Q: What does ωB97M-V//ωB97X-D3(BJ) give for gaseous Co(allyl)(CO)⁺ (doublet, cation of: (allyl)(carbonyl)cobalt) (remark: spin-contaminated)?
A: The electronic energy of the quartet relative to the doublet is 0.36 eV.

Q: What does HSE06 + transition-state theory with r2SCAN prefactors give for oxygen vacancy in 5:1:3 amorphous In-Ga-Zn oxide (In:Ga:Zn cation ratio) (168-atom sample no. 1) (remark: a learned potential made the glass; not checked against measurements; a lower path may be missing)?
A: The activation energy of the defect's diffusivity (charge +2, 100 to 400 °C) is 1.20 eV and the log10 of the diffusivity's Arrhenius prefactor in cm²/s (charge +2, 100 to 400 °C) is -3.0.

Q: What does rev-vdW-DF2 give for the SiH2Cl/HfSi(210) adsorption system (Si-terminated surface, crystal axes chosen so that b < c < a)?
A: The shortest bond from adsorbate Si to surface Hf is 2.61 Å, the shortest bond from adsorbate H to surface Hf is 2.13 Å, the shortest bond from adsorbate Cl to surface Hf is 2.66 Å, the longest Si-H bond length within the adsorbate is 1.61 Å and the Si-Cl bond length within the adsorbate is 2.33 Å.

Task: estimate the r²SCAN result for the N_O defect in a-In-Ga-Zn-O with a cation ratio of In:Ga:Zn = 2:3:1 (at an O site originally bonded to Ga at 1.88 Å, Ga at 2.02 Å, Zn at 2.12 Å, In at 2.22 Å) (remark: a learned potential made the glass; not checked against measurements, and a related check on crystals missed; one site in one model).
Answer: transition level above valence band (+1/-1) 0.46 eV

Q: What does HSE06 on r2SCAN geometries give for an O atom (bonded to 1 Ga and 2 Zn; 3.57 Å from the defect) at interstitial H (charge -1; as a hydroxyl; nearest metals Zn at 2.4 Å, Zn at 2.6 Å, Zn at 2.6 Å, Ga at 2.7 Å and In at 2.7 Å) in amorphous multicomponent oxide with In, Ga and Zn cations in a mole ratio of 1:1:4 (remark: such values missed their lab check; a learned potential made the glass; the structure isn't a minimum in HSE06; it may ionize in a larger cell; metals trap two of the electrons, and in HSE06 such forms are almost never as stable as charge +1)?
A: The quadrupole coupling C_Q of ¹⁷O is 5.13 MHz.

Q: What does LDA give for samarium-doped tetragonal Hf0.5Zr0.5O2 (space group P42/nmc) with Sm on 12.5% of its cation sites and compensating vacancies on 3.12% of its O sites (stress-free, one quasi-random Hf14Zr14Sm4O62 cell) (remark: not checked against measurements; the tetragonal cell is distorted, and is tetragonal only on average; nearer to cubic than to tetragonal)?
A: The mean optical permittivity is 5.27.

Q: What does HSE06-D3(BJ)//r2SCAN+rVV10 give for the etch step (*Ge)2(*GeH)GeH + HCl(g) → (*Ge)(*GeH)GeHCl + *GeH (HCl breaking the Ge-Ge back bond) on Ge(100)-(2×1), with one H on each dimer atom (1.28 nm² cell) (remark: not checked against measurements)?
A: The adsorption energy before reaction (negative if bound) is -0.25 eV and the reaction energy (from the separated reactants to the product) is 0.17 eV.

Task: estimate the harmonic transition-state theory on rev-vdW-DF2 result for AlH3F(ads) → AlH2F(ads) + H(ads) on Al-terminated Al3Ta(110) (remark: this method missed its lab check on barriers; only an estimate, as no saddle converged).
Answer: log10 of the forward rate constant in s⁻¹ (200 °C) 12.8, log10 of the forward rate constant in s⁻¹ (300 °C) 13.0, log10 of the forward rate constant in s⁻¹ (400 °C) 13.1 and log10 of the backward rate constant in s⁻¹ (300 °C, per site at unit coverages) 13.1

Task: estimate the HSE06 on r2SCAN+rVV10 geometries result for Be-substituted Pbca Hf0.5Zr0.5O2 (antipolar orthorhombic), Be/(all cations) = 6.25%, compensating O vacancy site fraction = 3.12% (stress-free, one quasi-random Hf15Zr15Be2O62 cell) (remark: not checked against measurements).
Answer: energy relative to the polar Pca21 phase 9.2 meV per formula unit

Q: What does LC-ωPBE-D3(BJ)/SMD//B3LYP-D4 with no outer waters give for the aqueous conversion of [Cd(CH2N5)(H2O)5]⁺ (distorted octahedral, singlet, ligand bound by 1 ring N) to [Cd(CH2N5)(H2O)4]⁺ (square pyramidal, singlet, ligand bound by 1 ring N) (balanced by liquid water; ligand, in any protonation state: 5-aminotetrazolate) (remark: not checked against measurements)?
A: The standard Gibbs energy change at 25 °C is 2.5 kJ/mol.

Q: What does r2SCAN+rVV10 give for the etch step (*O)3Si(CF3) + HF(g) → (*O)2SiF(CF3) + *OH (HF breaking the Si-O back bond) on α-cristobalite SiO2(101) slab terminated by 4.9 single Si–OH groups per nm² of surface (1.63 nm² cell)?
A: The length of the new Si-F bond in the product is 1.58 Å and the length of the new O-H bond in the product is 0.97 Å.

Task: estimate the optB88-vdW//r2SCAN+rVV10 result for the reaction O-H* + HfCl4 → O-HfCl3* + HCl at a full inhibitor layer of acetic acid (bound by AcOH + OH* → C2H3O2* + H2O; 5.4 per nm²), less one molecule per cell, on amorphous Al2O3 with 7.2 OH per 100 Å² of surface (1.11 nm² cell) (remark: not checked against measurements; one patch of a glass that a learned potential made; the reference layer relaxed to a lower form; the slab has a lower form).
Answer: transition-state energy (relative to the separated reactants) 0.16 eV, activation barrier (from the adsorbed state) 1.85 eV, shift of the transition-state energy by the inhibitor (inhibited less uninhibited surface, each at its best site) 1.68 eV and reaction energy (from the separated reactants to the separated products) -0.41 eV

Q: What does scalar-relativistic CCSD(T) give for the Ar + Ti system (two neutral atoms in free space) (lowest electronic state found, classical scattering by the repulsive part of the potential, by centre-of-mass energy) (remark: not checked against measurements)?
A: The momentum-transfer cross section (at 100 eV) is 3.48 Å² and the momentum-transfer cross section (at 300 eV) is 1.97 Å².

Task: estimate the transition-state theory on optB88-vdW//r2SCAN+rVV10 result for the reaction Ru(tmm)(CO)3 → C7H5O3Ru* + H* (by C-H scission; Ru(tmm)(CO)3 = tricarbonyl(trimethylenemethane)ruthenium) at a full inhibitor layer of ethanol (bound by EtOH → C2H5O* + ½ H2; 5.9 per nm²), less one molecule per cell, on Mo (110), bare (1.54 nm² cell, gas at 10 Pa) (remark: not checked against measurements; a lower path may exist; from a constrained structure, not a true saddle; the inhibitors move aside, over an unknown barrier; the reference layer relaxed to a lower form; the top may be a constrained point on the way into the layer; with estimated vibrations).
Answer: Arrhenius activation energy of the reaction from the adsorbed state (250 °C) 1.05 eV, log10 of the rate constant of the reaction from the adsorbed state in s⁻¹ (250 °C) 3.8, log10 of the reverse rate constant in s⁻¹ (250 °C) 4.8 and log10 of the reaction probability per collision (250 °C) -11.1

Task: estimate the rev-vdW-DF2 result for atomic Br adsorbed on Si-terminated C54-TiSi2(111) (remark: this method missed its lab check).
Answer: adsorption energy (negative if bound) -2.87 eV and formation energy (against HBr(g) and H2(g)) -1.18 eV

Q: What does PBE0-D3(BJ)//ωB97X-D3(BJ) give for the gas-phase dissociation MeOCH2CH2OMe → CH3OCH2CH2 + OCH3 (parent molecule: 1,2-dimethoxyethane) (remark: not checked against measurements)?
A: The bond dissociation energy at 0 K is 3.37 eV.